crystal	case	method	remark	log10 of the equilibrium constant at 25 °C
[Sn(HO2)2(OH)4]2- + H2O2 = [Sn(HO2)3(OH)3]2- + H2O (aqueous)	ligand, in any protonation state: peroxide	PBE0-D3(BJ)/SMD//B3LYP-D4 with 12 explicit outer waters	not checked against measurements, and ωB97M-V/SMD's mean absolute error on binding constants is 1.8 log units	3.1